compound & symmetry & system & functional & remark & result \\
\hline
NiSnC & F-43m & - & GGA-PBEsol & - & formation energy 1.21 eV/atom \\
monoclinic SnCl4 & P2/c & - & DFT-LDA & - & volume 24.2 Å³/atom \\
monoclinic TaNb3As2P2 & Cm & +2% biaxial strain in (001), no Poisson relaxation & PET-OMat-S (machine-learned potential) & - & energy relative to the unstrained cell 16.05 meV/atom; mean in-plane stress, positive in tension 7.177 GPa \\
monoclinic GeC & Pm & - & r2SCAN meta-GGA & - & density of states within about 0.4 eV of the Fermi level 0.196 states/eV per atom \\
tetragonal Ag2CuNi & P4/mmm & at a pressure of 16 GPa & AM05 & - & volume 12.7 Å³/atom \\
tetragonal K2NaBiF6 & P4/mmm & - & PET-MAD-S 1.6 (machine-learned potential) & - & volume 18.4 Å³/atom \\
NiO8Cl2 & - & two-dimensional structure & HSE06 hybrid DFT & - & computed band gap 5.51 eV \\
orthorhombic Pd5AuSn2 & Amm2 & - & SevenNet-0 (machine-learned potential) & - & formation energy -0.44 eV/atom \\
Co4NiIrCu2 & P2/m & - & PET-OMat-S (machine-learned potential) & - & bulk modulus 188 GPa \\
orthorhombic Er3Mn8B6 & Fmmm & - & GGA-PBE & - & volume 11.9 Å³/atom \\
monoclinic ZrSi5N8 & Pm & (010)-plane biaxial strain: +3% & DFT-LDA & - & computed band gap 1.94 eV \\
Cs2Ni3TiF12 & R-3m & - & r2SCAN meta-GGA & - & net magnetic moment 0.11 μB/atom \\
monoclinic Pd2GeSi & P21 & (001)-plane biaxial strain: +1.6% & rev-vdW-DF2 & - & density of states within about 0.2 eV of the Fermi level 0.311 states/eV per atom \\
tetragonal CSi3 & P-4m2 & +4.5% [100]/[001] shear strain & GGA-PBE & - & computed band gap 0.00 eV \\
orthorhombic WC & Cmcm & - & GGA-PBEsol & - & density of states within about 0.2 eV of the Fermi level 0.424 states/eV per atom; mean Fermi velocity 7.115 10⁵ m/s \\
orthorhombic W3GeSi5 & Fmm2 & -3% [001] uniaxial strain & MACE-MPA-0 (machine-learned potential) & - & volume 13.6 Å³/atom \\
monoclinic Ti3WSi8 & Cm & - & PET-OMat-S (machine-learned potential) & - & formation energy -0.41 eV/atom \\
Sr2BiNbO6 & P4/mmm & - & GGA-PBE & - & lattice constant a 4.278 Å; lattice constant c 8.514 Å; density 6.107 g/cm³; mean distance to the nearest neighbour 2.246 Å \\
tetragonal Ag2ZnPbS4 & I-42m & (100)-plane biaxial strain: +1.2% & SevenNet-l3i5 (machine-learned potential) & - & volume 24.3 Å³/atom \\
MoO2Br2 & - & two-dimensional structure, biaxial strain ε∥ = -0.5% & GGA-PBE & - & energy relative to the unstrained cell 0.403 meV/atom; mean in-plane stress, positive in tension -0.302 N/m \\
orthorhombic Sr3Zr2TiO9 & Cmmm & +0.75% [010]/[100] shear strain & MACE-MPA-0 (machine-learned potential) & - & energy relative to the unstrained cell 0.165 meV/atom; shear stress 0.536 GPa \\
rhombohedral Lu3InGaN5 & R3m & - & r²SCAN+rVV10 & - & mean electron effective mass 0.42 m_e \\
rhombohedral RuCo2NiSi8 & R3m & - & MACE-MPA-0 (machine-learned potential) & - & elastic constant C44 47.53 GPa; Poisson's ratio (Hill average) 0.390; longitudinal speed of sound in a polycrystal 6.659 km/s; transverse speed of sound in a polycrystal 2.823 km/s; elastic Debye temperature 398.0 K \\
trigonal MgZn2O3 & P3m1 & - & rigid-ion Morse (force field) & - & elastic constant C44 30.41 GPa; Poisson's ratio (Hill average) 0.385; longitudinal speed of sound in a polycrystal 6.273 km/s; transverse speed of sound in a polycrystal 2.715 km/s; elastic Debye temperature 401.0 K \\
Sb4S3SeTe2 & - & two-dimensional structure, +2.4% in-plane uniaxial strain perpendicular to the shortest lattice vector & GGA-PBEsol & doubtful & electron affinity 4.70 eV \\
hexagonal CsHgSb & P63/mmc & - & SevenNet-l3i5+D3(BJ) (machine-learned potential) & - & formation energy -0.39 eV/atom \\
In2TeSe & P63mc & - & DFT-LDA & - & bulk modulus 27 GPa \\
InGa4Bi5 & R3m & - & PET-OMat-S (machine-learned potential) & - & bulk modulus 35 GPa \\
LaAgSeTe & R3m & at 1 GPa & PBE+D3(BJ) & doubtful: the cells may differ in a second way, such as a distortion that only some of them made, so their differences needn't come from the stated change & volume 27.4 Å³/atom \\
trigonal GaAl2N3 & P3m1 & +1% [0001] uniaxial strain & GGA-PBEsol & - & mean electron effective mass 0.24 m_e \\
monoclinic InScN2 & Cm & - & GGA-PBEsol & - & elastic Debye temperature 396.1 K \\
ScSbSeTe2 & - & two-dimensional structure & WC & doubtful: it includes the strain energy of another functional's geometry & formation energy -0.71 eV/atom \\